Calculated properties

Calculations on an In atom (bonded to 6 O at 2.09 to 2.53 Å) in indium zinc oxide (amorphous, 1 In per 2 Zn) (defect-free, melt-quenched sample 7) with r2SCAN meta-GGA (remark: such values missed their lab check, which had only other elements; a learned potential made the glass) yield a ¹¹⁵In quadrupolar coupling constant C_Q of 362 MHz and an asymmetry ηQ of the quadrupole coupling tensor of 0.67.

Calculations on an In atom (bonded to 6 O; 3.84 Å from the defect) at an O vacancy (charge 0; the missing O was bonded to 3 In and 1 Zn; nearest metals Zn at 1.7 Å, In at 2.0 Å, In at 2.2 Å, In at 2.8 Å and Zn at 3.0 Å) in a-InGaZnO (In:Ga:Zn = 5:1:3) with LAK on r2SCAN geometries (remark: such values missed their lab check, which had only other elements; a learned potential made the glass; it may ionize in a larger cell) yield a ¹¹⁵In quadrupolar coupling constant C_Q of -197 MHz.

Calculations on an In atom (bonded to 6 O; 3.37 Å from the defect) at interstitial H (charge +1; as a hydroxyl; nearest metals Ga at 2.5 Å, In at 2.7 Å, Ga at 2.9 Å, In at 3.1 Å and Zn at 3.1 Å) in amorphous InGaZnO₄ quenched at 3 K/ps with r2SCAN meta-GGA (remark: such values missed their lab check, which had only other elements; a learned potential made the glass) yield a ¹¹⁵In quadrupolar coupling constant C_Q of -227 MHz and an asymmetry ηQ of the quadrupole coupling tensor of 0.89.

Calculations on an In atom (bonded to 6 O at 2.08 to 2.32 Å) in indium gallium oxide (amorphous, 3 In per 1 Ga) (defect-free, melt-quenched sample 7) with HSE06 on r2SCAN geometries (remark: such values missed their lab check, which had only other elements; a learned potential made the glass) yield a ¹¹⁵In quadrupolar coupling constant C_Q of -162 MHz.

With HSE06 on r2SCAN geometries, we obtain for an In atom (bonded to 5 O; 2.76 Å from the defect) at an O vacancy (charge +2; the missing O was bonded to 4 In; nearest metals In at 2.2 Å, In at 2.3 Å, In at 2.4 Å, In at 2.8 Å and Zn at 3.2 Å) in indium zinc oxide (amorphous, 1 In per 1 Zn) (remark: such values missed their lab check, which had only other elements; a learned potential made the glass; the sign means little, as η is near 1) a ¹¹⁵In quadrupolar coupling constant C_Q of 266 MHz.

With LAK on r2SCAN geometries, we obtain for an In atom (bonded to 5 O; 2.54 Å from the defect) at an O vacancy (charge +2; the missing O was bonded to 1 In, 1 Ga and 1 Zn; nearest metals Ga at 2.2 Å, In at 2.5 Å, Zn at 2.6 Å, In at 3.1 Å and Ga at 3.5 Å) in a-InGaZnO (In:Ga:Zn = 3:2:1) (remark: such values missed their lab check, which had only other elements; a learned potential made the glass) a ¹¹⁵In quadrupolar coupling constant C_Q of -270 MHz.

With HSE06 on r2SCAN geometries, we obtain for an In atom (bonded to 6 O; 3.17 Å from the defect) at an O vacancy (charge +2; the missing O was bonded to 3 In and 1 Ga; nearest metals In at 2.3 Å, Ga at 2.4 Å, In at 2.5 Å, In at 3.2 Å and Ga at 3.5 Å) in amorphous In-Ga oxide (In:Ga = 2:1) (remark: such values missed their lab check, which had only other elements; a learned potential made the glass) a ¹¹⁵In quadrupolar coupling constant C_Q of 338 MHz.

With HSE06 on r2SCAN geometries, we obtain for an In atom (bonded to 5 O; to 6 O without the defect; 2.36 Å from the defect) at an O vacancy (charge 0; the missing O was bonded to 3 In and 1 Zn; nearest metals In at 1.6 Å, In at 2.1 Å, In at 2.4 Å, Zn at 2.7 Å and In at 3.7 Å) in indium zinc oxide (amorphous, 2 In per 1 Zn) (remark: such values missed their lab check, which had only other elements; a learned potential made the glass; it may ionize in a larger cell) a ¹¹⁵In quadrupolar coupling constant C_Q of 238 MHz.

Calculations on an In atom (bonded to 5 O; 3.08 Å from the defect) at an O vacancy holding one H (charge -1; as H on metal; the missing O was bonded to 3 In; nearest metals In at 1.8 Å, In at 2.1 Å, In at 2.4 Å, In at 3.4 Å and In at 3.6 Å) in indium zinc oxide (amorphous, 5 In per 1 Zn) with r2SCAN meta-GGA (remark: such values missed their lab check, which had only other elements; a learned potential made the glass; it may ionize in a larger cell; metals trap two of the electrons, and in HSE06 such forms are almost never as stable as charge +1) yield a ¹¹⁵In quadrupolar coupling constant C_Q of -155 MHz and an asymmetry ηQ of the quadrupole coupling tensor of 0.68.

Calculations on an In atom (bonded to 4 O at 2.02 to 2.15 Å) in a-InGaZnO (In:Ga:Zn = 5:1:6) (defect-free, melt-quenched sample 7) with r2SCAN meta-GGA (remark: such values missed their lab check, which had only other elements; a learned potential made the glass) yield a ¹¹⁵In quadrupolar coupling constant C_Q of 270 MHz and an asymmetry ηQ of the quadrupole coupling tensor of 0.57.

With LAK on r2SCAN geometries, we obtain for an In atom (bonded to 6 O; 3.59 Å from the defect) at an O vacancy (charge +2; the missing O was bonded to 2 In and 2 Ga; nearest metals Ga at 2.4 Å, In at 2.5 Å, Ga at 2.6 Å, In at 2.9 Å and In at 3.6 Å) in a-InGaZnO (In:Ga:Zn = 2:3:1) (remark: such values missed their lab check, which had only other elements; a learned potential made the glass; the sign means little, as η is near 1) a ¹¹⁵In quadrupolar coupling constant C_Q of -194 MHz.

With r2SCAN meta-GGA, we obtain for an In atom (bonded to 5 O at 2.05 to 2.20 Å) in a-InGaZnO (In:Ga:Zn = 2:1:3) (defect-free, melt-quenched sample 5) (remark: such values missed their lab check, which had only other elements; a learned potential made the glass) a ¹¹⁵In quadrupolar coupling constant C_Q of 160 MHz and an asymmetry ηQ of the quadrupole coupling tensor of 0.65.

With HSE06 on r2SCAN geometries, we obtain for an In atom (bonded to 5 O; 3.97 Å from the defect) at an O vacancy (charge 0; the missing O was bonded to 4 In; nearest metals In at 1.8 Å, In at 1.9 Å, In at 2.2 Å, In at 2.9 Å and In at 3.5 Å) in amorphous In₂O₃ (remark: such values missed their lab check, which had only other elements; a learned potential made the glass; it may ionize in a larger cell; the sign means little, as η is near 1) a ¹¹⁵In quadrupolar coupling constant C_Q of 120 MHz.

With r2SCAN meta-GGA, we obtain for an In atom (bonded to 5 O at 2.06 to 2.28 Å) in a-InGaZnO (In:Ga:Zn = 3:1:1) (defect-free, melt-quenched sample 6) (remark: such values missed their lab check, which had only other elements; a learned potential made the glass) a ¹¹⁵In quadrupolar coupling constant C_Q of -302 MHz and an asymmetry ηQ of the quadrupole coupling tensor of 0.49.

Calculations on an In atom (bonded to 4 O; 2.81 Å from the defect) at interstitial H (charge +1; as a hydroxyl; nearest metals Zn at 2.3 Å, Zn at 2.4 Å, In at 2.6 Å, In at 2.8 Å and In at 2.9 Å) in indium zinc oxide (amorphous, 1 In per 3 Zn) with LAK on r2SCAN geometries (remark: such values missed their lab check, which had only other elements; a learned potential made the glass) yield a ¹¹⁵In quadrupolar coupling constant C_Q of 279 MHz.

With r2SCAN meta-GGA, we obtain for an In atom (bonded to 4 O; to 5 O without the defect; 2.51 Å from the defect) at an O vacancy (charge +2; the missing O was bonded to 1 In and 2 Ga; nearest metals Ga at 2.4 Å, In at 2.5 Å, Ga at 2.5 Å, In at 3.1 Å and Ga at 3.6 Å) in indium gallium oxide (amorphous, 1 In per 2 Ga) (remark: such values missed their lab check, which had only other elements; a learned potential made the glass; includes a lasting rearrangement of the glass) a ¹¹⁵In quadrupolar coupling constant C_Q of -361 MHz and an asymmetry ηQ of the quadrupole coupling tensor of 0.12.

With HSE06 on r2SCAN geometries, we obtain for an In atom (bonded to 5 O; 3.03 Å from the defect) at an O vacancy holding one H (charge +1; as H on metal; the missing O was bonded to 3 In and 1 Ga; nearest metals In at 2.5 Å, In at 2.5 Å, In at 2.7 Å, Ga at 2.7 Å and In at 3.0 Å) in indium gallium oxide (amorphous, 1 In per 1 Ga) (remark: such values missed their lab check, which had only other elements; a learned potential made the glass; includes a lasting rearrangement of the glass) a ¹¹⁵In quadrupolar coupling constant C_Q of -132 MHz.

Calculations on an In atom (bonded to 6 O; to 5 O without the defect; 3.92 Å from the defect) at an O vacancy with one H 2.3 Å away (charge -1; as H on metal; the missing O was bonded to 1 In, 2 Ga and 1 Zn; the metals nearest to the vacant site are Ga at 1.6 Å, In at 1.7 Å, Ga at 2.5 Å, Zn at 2.6 Å and In at 3.7 Å) in a-InGaZnO (In:Ga:Zn = 1:2:1) with HSE06 on r2SCAN geometries (remark: such values missed their lab check, which had only other elements; a learned potential made the glass; metals trap two of the electrons, and in HSE06 such forms are almost never as stable as charge +1) yield a ¹¹⁵In quadrupolar coupling constant C_Q of 316 MHz.

Calculations on an In atom (bonded to 5 O; to 6 O without the defect; 3.40 Å from the defect) at interstitial H (charge -1; as H on metal; nearest metals In at 1.8 Å, In at 2.6 Å, In at 2.9 Å, In at 3.0 Å and In at 3.1 Å) in amorphous In-Ga-Zn oxide (In:Ga:Zn = 10:1:1) with HSE06 on r2SCAN geometries (remark: such values missed their lab check, which had only other elements; a learned potential made the glass; the structure isn't a minimum in HSE06; usually not the lowest form at this charge) yield a ¹¹⁵In quadrupolar coupling constant C_Q of -211 MHz.

With r2SCAN meta-GGA, we obtain for an In atom (with a share of the trapped electrons; neighbours O at 2.12, 2.15 and 2.21 Å; nearest metal In at 2.99 Å; 1.71 Å from the defect) at an O vacancy with one H 4.0 Å away (charge -1; as H on metal; the missing O was bonded to 4 In; the metals nearest to the vacant site are In at 1.7 Å, In at 1.9 Å, In at 2.0 Å, Zn at 3.7 Å and Ga at 3.8 Å) in a-InGaZnO (In:Ga:Zn = 4:1:1) (remark: such values missed their lab check, which had only other elements; a learned potential made the glass; metals trap two of the electrons, and in HSE06 such forms are almost never as stable as charge +1) a ¹¹⁵In quadrupolar coupling constant C_Q of -277 MHz and an asymmetry ηQ of the quadrupole coupling tensor of 0.62.

With r2SCAN meta-GGA, we obtain for an In atom (bonded to 6 O; 3.76 Å from the defect) at an O vacancy (charge 0; the missing O was bonded to 1 Ga and 3 Zn; nearest metals Zn at 1.2 Å, Ga at 1.9 Å, Zn at 2.3 Å, Zn at 2.6 Å and Zn at 3.6 Å) in a-InGaZnO (In:Ga:Zn = 2:1:2) (remark: such values missed their lab check, which had only other elements; a learned potential made the glass) a ¹¹⁵In quadrupolar coupling constant C_Q of 221 MHz and an asymmetry ηQ of the quadrupole coupling tensor of 0.17.

Calculations on an In atom (bonded to 6 O; 3.61 Å from the defect) at interstitial H (charge -1; as H on metal; nearest metals In at 1.7 Å, Ga at 2.3 Å, Ga at 2.7 Å, Ga at 2.9 Å and Ga at 3.0 Å) in indium gallium oxide (amorphous, 1 In per 5 Ga) with HSE06 on r2SCAN geometries (remark: such values missed their lab check, which had only other elements; a learned potential made the glass; usually not the lowest form at this charge; includes a lasting rearrangement of the glass) yield a ¹¹⁵In quadrupolar coupling constant C_Q of -161 MHz.

Calculations on an In atom (bonded to 5 O and 1 H; to 6 O without the defect; 2.14 Å from the defect) at an O vacancy holding two H (charge 0; as two H on metals; the missing O was bonded to 4 In; nearest metals In at 2.1 Å, In at 2.2 Å, In at 2.5 Å, In at 2.5 Å and Ga at 3.6 Å) in a-InGaZnO (In:Ga:Zn = 3:1:2) with LAK on r2SCAN geometries (remark: such values missed their lab check, which had only other elements; a learned potential made the glass) yield a ¹¹⁵In quadrupolar coupling constant C_Q of 173 MHz.